Crystal & Space group & Case & Method & Remark & Result \\
\hline
silanol-terminated SiO$_{2}$ (α-cristobalite, (101) face) with 4.9 single ≡Si–OH sites per nm² & - & surface O atom (bonded to H and Si, and to Mn of the adsorbate; level with the adsorbate-free surface's top heavy atom) beside the adsorbed product of the step O-Mn(EtCp)* + H2S → O-Mn(SH)* + EtCpH (earlier: Mn(EtCp)2 binds at O-H and loses EtCp as EtCpH), coverage 0.61 per nm² & r2SCAN on r2SCAN+rVV10 geometries & the product may have lower forms & Bader charge of O (ground state) -1.49 e; Bader charge of O (with the core hole, counting its charge) -0.91 e \\
m-zirconia & - & chlorine at the oxygen position complexed with scandium at the zirconium position, charge 0, on the O site with 3 Zr at 2.05 to 2.16 Å, atom: O with 3 Zr at 2.15 to 2.26 Å and 1 Sc at 2.20 Å, 2.2 Å from the defect & DFT (r2SCAN) & - & Bader charge of O (ground state) -1.36 e; change in the Bader charge of O (from the perfect crystal) 0.00 e \\
hydroxylated ($\bar{1}$11) surface of monoclinic HfO$_{2}$ with 2.3 terminal and 2.3 bridging OH groups per nm² & - & surface O atom (bonded to 3 Hf, and to Ti of the adsorbate; 1.2 Å below the adsorbate-free surface's top heavy atom) beside intact adsorbed TiF4, coverage 0.76 per nm² & r2SCAN on r2SCAN+rVV10 geometries & - & Bader charge of O (ground state) -1.31 e; Bader charge of O (with the core hole, counting its charge) -0.81 e \\
hydroxylated (0001) slab of hexagonal La$_{2}$O$_{3}$ (OH coverage: 10.0 nm⁻²) & - & surface O atom (bonded to 2 H and La; donating 2 H bonds to O; 0.5 Å above the adsorbate-free surface's top heavy atom) beside reacted acetylacetone (enol) (split into C5H7O2 (on La) and H (on O)), coverage 0.83 per nm² & r2SCAN on r2SCAN+rVV10 geometries & one of several forms of this termination; the surface is metastable, as it has a lower form; other products may be lower; a little less sure, as it converged slowly & Bader charge of O (with the core hole, counting its charge) -1.05 e \\
In$_{2}$O$_{3}$(111) (bixbyite, hydroxylated, bridging OH: 3.4 nm⁻²) & - & surface O atom (bonded to 3 In, and to Hf of the adsorbate; 0.7 Å below the adsorbate-free surface's top heavy atom; one of 2 alike) beside reacted HfCl4 (split into Cl3Hf (on In and O) and Cl (on In)), coverage 0.56 per nm² & r2SCAN on r2SCAN+rVV10 geometries & other products may be lower & Bader charge of O (ground state) -1.30 e; Bader charge of O (with the core hole, counting its charge) -0.83 e; range of the initial-state O 1s shifts over the like atoms (highest less lowest) 0.06 eV \\
bare w-ZnO(10$\bar{1}$0) & - & surface O atom (bonded to 3 Zn, and to Zn of the adsorbate; level with the adsorbate-free surface's top heavy atom) beside the adsorbed product of the step ZnEt2 → ZnEt* + Et*, coverage 0.75 per nm² & r2SCAN on r2SCAN+rVV10 geometries & the product may have lower forms & Bader charge of O (ground state) -1.26 e; Bader charge of O (with the core hole, counting its charge) -0.80 e \\
Si(111), with one OH on each top Si atom & - & surface O atom (bonded to H and Si, and to Hf of the adsorbate; level with the adsorbate-free surface's top heavy atom; one of 2 alike) beside intact adsorbed HfCl4, coverage 0.87 per nm² & r2SCAN on r2SCAN+rVV10 geometries & an idealized termination & Bader charge of O (ground state) -1.48 e; Bader charge of O (with the core hole, counting its charge) -1.09 e \\
AlN(0001), with OH on three in four of the top Al atoms and H2O on the rest & - & surface O atom (bonded to 2 H and Al; donating an H bond to Cl, donating an H bond to O; level with the adsorbate-free surface's top heavy atom) beside intact adsorbed ZrCl4, coverage 1.00 per nm² & r2SCAN on r2SCAN+rVV10 geometries & the slab has an unscreened polarization field; the surface is metastable, as it has a lower form; partly dissociated, with a bond stretched by over 18%; a bond of the surface opens & Bader charge of O (ground state) -1.45 e; Bader charge of O (with the core hole, counting its charge) -0.89 e \\
corundum (alumina) & - & calcium at the aluminum position complexed with an oxygen monovacancy, charge +1 & DFT (r2SCAN) & - & Bader charge of O (mean over 2 atoms 2.4 Å from the defect's centre) -1.63 e; Bader charge of Al (one atom 2.5 Å from the defect's centre) 2.48 e; Bader charge of O (one atom 2.5 Å from the defect's centre, the lower in value of 2 sorts there) -1.68 e; Bader charge of O (mean over 2 atoms 2.5 Å from the defect's centre, the higher in value of 2 sorts there) -1.61 e; Bader charge of Al (one atom 2.6 Å from the defect's centre) 2.46 e; Bader charge of O (one atom 2.6 Å from the defect's centre) -1.67 e \\
bare Cu$_{2}$O(111) surface & - & surface O atom (bonded to 3 Cu, and to Al of the adsorbate; 0.4 Å below the adsorbate-free surface's top heavy atom) beside reacted AlMe3 (split into CH3Al (on O), CH3 (on O) and CH3CuO (with CuO from the slab, with no bond to the surface)), coverage 0.81 per nm² & r2SCAN on r2SCAN+rVV10 geometries & another termination may be more stable; the surface is metastable, as it has a lower form; includes a rearrangement of the slab; other products may be lower & Bader charge of O (ground state) -1.31 e; Bader charge of O (with the core hole, counting its charge) -0.84 e \\
anatase TiO$_{2}$(001) hydroxylated to 4.7 terminal OH groups/nm² & - & O atom (in C4H11O3Ti; bonded to H and Ti; accepting an H bond from O, donating an H bond to O) of the adsorbed product of the step O-Ti(OEt)3* + H2O → O-Ti(OH)(OEt)2* + EtOH (earlier: Ti(OEt)4 monomer binds at O-H and loses OEt as EtOH), coverage 0.78 per nm² & r2SCAN on r2SCAN+rVV10 geometries & the real surface's full reconstruction is left out; the product may have lower forms & Bader charge of O (ground state) -1.24 e; Bader charge of O (with the core hole, counting its charge) -0.77 e; adsorbate's gain of Bader electrons with the core hole (which overstates the charge transfer) 0.25 \\
niobium (Nb) & Im$\bar{3}$m & oxygen interstitial defect, 108-site supercell & DFT (r2SCAN) & - & Bader charge of O -1.38 e; shortest O-Nb distance 2.05 Å; coordination number of O 6; relaxation volume 6.9 Å³; lowest principal value of the elastic dipole tensor 5.2 eV; middle principal value of the elastic dipole tensor 5.2 eV \\
bare Cu(111) slab & - & O atom (bonded to C and Ge, and to Cu of the surface; O-C 1.42 Å, O-Ge 2.03 Å, O-surface Cu 1.99 Å; one of 2 alike) of intact adsorbed Ge(OMe)4, coverage 1.14 per nm² & r2SCAN on r2SCAN+rVV10 geometries & at best metastable, as a reacted form is lower & Bader charge of O (ground state) -1.17 e; Bader charge of O (with the core hole, counting its charge) -0.74 e; adsorbate's gain of Bader electrons with the core hole (which overstates the charge transfer) 0.60 \\
ordered Hf$_{0.5}$Zr$_{0.5}$O$_{2}$ & Pc & tantalum at the hafnium position complexed with an oxygen interstitial, polar orthorhombic phase, Hf and Zr in alternate (001) planes, charge -1 & DFT (r2SCAN) & - & Bader charge of O (one atom 1.0 Å from the defect's centre) -1.22 e; Bader charge of O (one atom 1.9 Å from the defect's centre) -1.25 e; Bader charge of O (mean over 2 atoms 2.0 Å from the defect's centre) -1.29 e; Bader charge of O (one atom 2.2 Å from the defect's centre) -1.31 e; Bader charge of Zr (one atom 2.5 Å from the defect's centre) 2.64 e; Bader charge of Zr (one atom 2.7 Å from the defect's centre) 2.67 e \\
one additional O atom incorporated in an amorphous Mo$_{2}$C matrix & - & in one cell, at the most stable site, with nearby atoms Mo 2.05, Mo 2.06, Mo 2.10, Mo 2.11 Å away & DFT (r2SCAN) & a most stable site has a host atom moved to another place, and a lower one may have been missed; a learned potential made the glass & Bader charge of O -1.22 e; rough partial volume of O 6.9 Å³; largest displacement of a host atom (one of C) 2.93 Å \\
TaN(001)/a-Al$_{2}$O$_{3}$/TaN(001) MIM structure with 4.8 added oxygen atoms per nm² & - & O atom (bonded to 1 Si at 1.69 Å, 1 Al at 1.84 Å and 1 Ta at 2.23 Å; bonded to the added Si; 2.1 Å into the amorphous Al2O3 from the electrode's outer plane) at Si on Al's site (2.9 Å into the amorphous Al2O3 from the electrode's outer plane) in a stack & DFT (r2SCAN) & one small model of the interface; the stack has a lower, rebuilt form & Bader charge of O (ground state) -1.64 e; gain of electrons on the atom with a core hole (in the bands within about 1 eV of the Fermi level) 0.00 \\
rhombohedral LaAlO3 & R-3c & Sr on La's site next to Sr on La's site, charge 0, atom: O with 1 O at 1.54 Å, 1 Al at 1.85 Å, 1 Sr at 2.37 Å and 1 La at 2.43 Å, 2.4 Å from the defect & DFT (r2SCAN) & - & Bader charge of O (ground state) -0.83 e \\
H/Ge(100)-(2×1) (1 ML, one H per dimer atom) & - & O atom (in HO3Ru; bonded to H and Ru, and to Ge of the surface) of reacted RuO4 (split into GeHO3Ru (with GeH from the slab, on Ge) and O (on Ge)), coverage 0.78 per nm² & r2SCAN on r2SCAN+rVV10 geometries & other products may be lower; less sure, as electrons probably drifted into a level that the hole pulls down & Bader charge of O (with the core hole, counting its charge) -0.81 e; adsorbate's gain of Bader electrons with the core hole (which overstates the charge transfer) 0.59 \\
magnesium oxide (MgO) & - & boron at the magnesium position complexed with scandium at the magnesium position, charge +2 & DFT (r2SCAN) & - & Bader charge of O (mean over 2 atoms 1.7 Å from the defect's centre) -1.55 e; Bader charge of O (one atom 1.9 Å from the defect's centre) -1.66 e; Bader charge of O (one atom 2.6 Å from the defect's centre) -1.60 e; Bader charge of O (mean over 3 atoms 2.7 Å from the defect's centre) -1.65 e; Bader charge of O (one atom 3.0 Å from the defect's centre) -1.60 e; Bader charge of Mg (mean over 2 atoms 3.6 Å from the defect's centre) 1.66 e \\
GaN(0001), with NH2 on three in four of the top Ga atoms and NH3 on the rest & - & O atom (in C5HF6O2, which has no bond to the surface; bonded to C; accepting an H bond from N; one of 2 alike) of reacted hexafluoroacetylacetone (enol) (split into C5HF6O2 (with no bond to the surface) and H (on N)), coverage 0.95 per nm² & r2SCAN on r2SCAN+rVV10 geometries & the slab has an unscreened polarization field; other products may be lower & Bader charge of O (ground state) -1.17 e; Bader charge of O (with the core hole, counting its charge) -0.71 e; adsorbate's gain of Bader electrons with the core hole (which overstates the charge transfer) 0.09 \\
Ta$_{5}$N$_{6}$ & P6$_{3}$/mcm & O bound to the N vacancy, O next to 5 Ta and 1 N & DFT (r2SCAN) & the real crystal is probably full of vacancies, unlike this ideal one & Bader charge of O -1.35 e; Bader volume of O 10.8 Å³ \\
4H-silicon carbide & - & titanium at the silicon position complexed with an oxygen interstitial defect, 4H polytype, charge -2, on the Si site with 4 C at 1.88 to 1.89 Å, atom: O with 3 Si at 1.77 to 1.80 Å, 1 Ti at 1.90 Å and 3 C at 2.29 to 2.31 Å, part of the defect & DFT (r2SCAN) & - & Bader charge of O (ground state) -1.60 e \\
bare Ir(111) & - & O atom (in CO; bonded to C) of the adsorbed product of the step CCTBA → CO* + C11H10Co2O5* (CCTBA dissociates at its Co-C bond), coverage 0.98 per nm² & r2SCAN on r2SCAN+rVV10 geometries & the product may have lower forms & Bader charge of O (ground state) -1.10 e; Bader charge of O (with the core hole, counting its charge) -0.74 e; adsorbate's gain of Bader electrons with the core hole (which overstates the charge transfer) 0.93 \\
bare θ-TaN(0001), ending in Ta & - & O atom (in C6MoO6; bonded to C; one of 2 alike) of reacted Mo(CO)6 (split into C5MoO5 (on Ta) and CO (on Ta)), coverage 1.12 per nm² & r2SCAN on r2SCAN+rVV10 geometries & the surface is metastable, as it has a lower form; other products may be lower & Bader charge of O (ground state) -1.13 e \\
bare Rh(111) slab & - & O atom (in CO; bonded to C; O-C 1.15 Å) of reacted Cr(CO)6 (split into C4CrO4 (on Rh) and 2 × CO (on Rh)), coverage 1.01 per nm² & r2SCAN on r2SCAN+rVV10 geometries & other products may be lower & Bader charge of O (ground state) -1.12 e; Bader charge of O (with the core hole, counting its charge) -0.70 e; adsorbate's gain of Bader electrons with the core hole (which overstates the charge transfer) 1.00 \\
one additional O atom incorporated in an amorphous Ru$_{46}$W$_{28}$N$_{26}$ matrix & - & in one cell, at the most stable site, with nearby atoms W 1.95, W 2.11, W 2.15 Å away & DFT (r2SCAN) & a most stable site has a host atom moved to another place, and a lower one may have been missed; a learned potential made the glass & Bader charge of O -1.16 e; rough partial volume of O 0.9 Å³; largest displacement of a host atom (one of N) 3.49 Å \\
cubic scandium oxide & - & aluminum at the scandium position complexed with zirconium at the scandium position, charge +1, on the Sc site with 6 O at 2.12 Å and the Sc site with 6 O at 2.08 to 2.16 Å, atom: O with 1 Al at 2.01 Å, 1 Zr at 2.08 Å and 2 Sc at 2.20 Å, 2.0 Å from the defect & DFT (r2SCAN) & - & Bader charge of O (ground state) -1.44 e; change in the Bader charge of O (from the perfect crystal) -0.06 e \\
beta-Ga2O3 & C2/m & Li on Ga's site next to interstitial Li, charge -1, on the Ga site with 6 O at 1.94 to 2.08 Å & DFT (r2SCAN) & - & Bader charge of O (mean over 2 atoms 1.8 Å from the defect's centre) -1.35 e; Bader charge of O (one atom 1.9 Å from the defect's centre) -1.34 e; Bader charge of O (mean over 3 atoms 2.5 Å from the defect's centre) -1.32 e; Bader charge of O (one atom 3.0 Å from the defect's centre) -1.34 e; Bader charge of Ga (mean over 3 atoms 3.0 Å from the defect's centre, the lower in value of 2 sorts there) 1.88 e; Bader charge of Ga (mean over 2 atoms 3.0 Å from the defect's centre, the higher in value of 2 sorts there) 2.00 e \\
titanium carbide (TiC) & Fm$\bar{3}$m & oxygen interstitial defect, most stable site, O takes a site of C and pushes that atom out, O next to 6 Ti and 1 C, host C displaced off the lattice sites & DFT (r2SCAN) & - & Bader charge of O -1.35 e; Bader volume of O 10.6 Å³ \\